Compound; Case; Theory; Remark; Adsorption energy (negative if bound) [eV]; Change in adsorption energy from the clean surface (positive if weaker) [eV]
HF(ads) on F-precovered Mo(110) with an F areal density of 10.7 × 10^14 cm⁻²; in-plane cell area 1.12 nm²; optB88-vdW//rev-vdW-DF2; "the same calculation in rev-vdW-DF2 missed its lab check on clean surfaces; an adsorbed state may be short-lived; the layer has a lower arrangement that the search missed"; -0.53; -0.20